Within a dielectric-dependent hybrid with spin–orbit coupling, a β-Ga1.5Al0.5O3/β-Al1.25In0.5Ga0.25O3 heterostructure, (010) orientation, at the in-plane lattice constant of β-Ga2O3 (remark: this method failed a lab check: barrier for holes) is found to have a valence band lineup (β-Ga1.5Al0.5O3 measured from β-Al1.25In0.5Ga0.25O3) of 0.213 eV.